Computed values

crystal & space group & case & method & remark & result & lab value \\
\hline
Cd₃HgZn₂Te₆ & No. 156 & - & r2SCAN & - & reciprocal of the direction-averaged inverse hole effective mass 0.203 m_0 & - \\
Ca₂Cu₃ & No. 71 & - & r2SCAN & - & formation energy -0.10 eV/atom & - \\
Sr₃SSe₂ & No. 71 & - & LDA & doubtful & conduction-band effective mass 0.37 m_0 & - \\
Au₄SnSb & No. 12 & - & PBEsol & without LO-TO splitting & highest Γ-point phonon frequency 127 1/cm & - \\
CsInSe₂ & No. 119 & on the lattice of CsInTe2 & HSE06 & - & mean nearest-neighbour (NN) spacing 3.046 Å; ⟨d⟩ from the Se site to its 2 NNs 2.707 Å & - \\
Sc₂AlN₃ & No. 71 & - & GW (G0W0@HSE06) & - & calculated band gap Eg 1.84 eV & - \\
SiCO₂Cl & No. 12 & - & PBEsol & - & calculated band gap Eg 1.43 eV & - \\
ordered Ge₀.₇₅Si₀.₂₅ & No. 51 & -3% biaxial strain in the (010) plane & PET-MAD-S 1.6 (machine-learned potential) & - & energy relative to the unstrained structure 19.03 meV per atom; average in-plane stress (tensile positive) -4.811 GPa & - \\
CsKCd₂SPo₂ & No. 8 & +1.2% biaxial strain in the (001) plane & PBEsol & - & calculated Eg^dir 0.975 eV & - \\
RuSe₂ (ruthenium diselenide) & No. 136 & - & WC & - & formation energy -0.14 eV/atom & RuSe2 (Pa-3): formation enthalpy -170.55 kJ/mol \\
HfNbPd & No. 129 & - & HISS & - & calculated band gap Eg 0.00 eV & - \\
Ga2BSb3 & Imm2 & - & r2SCAN & - & lowest zone-centre optic mode frequency (negative when imaginary) 60.03 1/cm; lattice thermal conductivity at 300 K, averaged over x, y and z 30.80 W m⁻¹ K⁻¹; Tr(κL)/3 at 300 K with zero isotopic mass variance 31.51 W m⁻¹ K⁻¹ & - \\
LiO & C2/m & -2.4% uniaxial strain along [010] & PET-OMat-S+D3(BJ) (machine-learned potential) & - & lattice thermal conductivity at 300 K, averaged over x, y and z 14.72 W m⁻¹ K⁻¹; Tr(κL)/3 at 300 K with zero isotopic mass variance 14.86 W m⁻¹ K⁻¹ & - \\
Hf3Ta2NbC6 & P-3m1 & - & r2SCAN & - & phonon-limited in-plane resistivity ρab at 300 K 20.64 μΩ-cm; e-ph resistivity at 300 K (I ∥ c) 19.80 μΩ-cm; electron-phonon mass enhancement parameter λ 0.604; mean free path le of conduction electrons at 300 K 5.603 nm & - \\
GdSc₅TeO₁₂ & No. 1 & - & PBEsol & - & density 5.236 g cm⁻³; mean nearest-neighbour (NN) spacing 2.012 Å; unit-cell parameter a 6.084 Å; b 6.149 Å; unit cell dimension c 6.201 Å; avg. distance from Gd to its 7 NNs 2.315 Å & - \\
ordered Cs₀.₅Rb₀.₅Se & No. 26 & - & PBEsol & - & low-frequency dielectric constant 8.6 & - \\
ordered Ba₀.₅Ca₀.₅IrGe₃ & No. 38 & - & HSE06 & - & cell volume per atom 20.3 Å3/atom & - \\
YTi₂N₃ & No. 164 & - & rev-vdW-DF2 & - & formation energy -1.86 eV/atom & - \\
Ti₄MoNi & No. 123 & - & HSE03 & - & calculated band gap Eg 0.00 eV & - \\
HgBr₃ & No. 5 & - & r2SCAN & doubtful: it relaxed to a cell whose proportions differ from the given one's by over 8%; without LO-TO splitting & highest Γ-point phonon frequency 180 1/cm & - \\
Ag₄CuIn & No. 156 & - & WC & doubtful: it includes the strain energy of another functional's geometry & formation energy 0.09 eV/atom & - \\
B2AsP & P-4m2 & - & PBEsol & - & lattice thermal conductivity at 300 K, averaged over x, y and z 389.9 W m⁻¹ K⁻¹; in-plane (⊥ c) lattice thermal conductivity at 300 K 417.2 W m⁻¹ K⁻¹; lattice contribution to the c-axis thermal conductivity at 300 K 335.3 W m⁻¹ K⁻¹; Tr(κL)/3 at 300 K with zero isotopic mass variance 418.9 W m⁻¹ K⁻¹ & - \\
ScPdP & No. 189 & - & r2SCAN+rVV10 & - & formation energy -1.35 eV/atom & - \\
ordered SrTe₀.₂₅Se₀.₇₅ & No. 166 & - & r2SCAN+D4 & - & cell volume per atom 32.2 Å3/atom & - \\
HgSnSe & No. 156 & - & PBEsol & - & lowest zone-centre optic mode frequency (negative when imaginary) 70.20 1/cm & - \\
BiSbS₂Te & No. 8 & - & LDA & - & cell volume per atom 26.3 Å3/atom & - \\
Ti2CO & R3m & - & PBEsol & - & DOS within ~0.2 eV of EF 0.213 states/eV per atom; average band velocity magnitude at EF 2.896 10⁵ m/s; G_VRH 151.7 GPa; Hill-averaged Young's modulus 376.2 GPa; single-crystal elastic constant C11 471.7 GPa; single-crystal elastic constant C12 119.6 GPa & - \\
ordered MgS₀.₂₅Se₀.₇₅ & No. 221 & -1.6% uniaxial strain along [110] & PBEsol & - & lowest zone-centre optic mode frequency (negative when imaginary) 78.73 1/cm & - \\
WN (tungsten mononitride) & No. 8 & - & PBEsol & - & electron-phonon resistivity at 300 K 24.2 μΩ-cm & - \\
Cs2RbTlCl4 & I4/mmm & - & r2SCAN0 & - & calculated Eg^dir 5.963 eV & - \\
ordered Sn₀.₅Ge₃.₅C & No. 119 & -1% biaxial strain in the (100) plane & GFN1-xTB (tight binding) & - & calculated band gap Eg 0.00 eV & - \\
RuCuIn & P4/nmm & - & PET-MAD-S 1.6 (machine-learned potential) & without LO-TO splitting & highest Γ-point phonon frequency 256 1/cm & - \\